{"compound": "SnNi2Lu6", "space_group": "Immm, orthorhombic", "method": "r²SCAN", "computed band-gap energy [eV]": 0.00}
{"compound": "HgSH", "space_group": "P2_1/c, monoclinic", "method": "DD-RSH-CAM with spin-orbit coupling", "computed band-gap energy [eV]": 2.92}
{"compound": "InAsS3", "space_group": "Cm, monoclinic", "method": "HSE06", "computed band-gap energy [eV]": 1.54}
{"compound": "SnRh", "space_group": "Pnma, orthorhombic", "method": "r²SCAN", "computed band-gap energy [eV]": 0.00}